Task: estimate the r²SCAN result for a two-dimensional crystal of AlBN₂ (remark: doubtful: the cell and its end members may not have kept one structure).
Answer: ΔE_mix vs. isostructural 2D BN and 2D AlN 298.9 meV/atom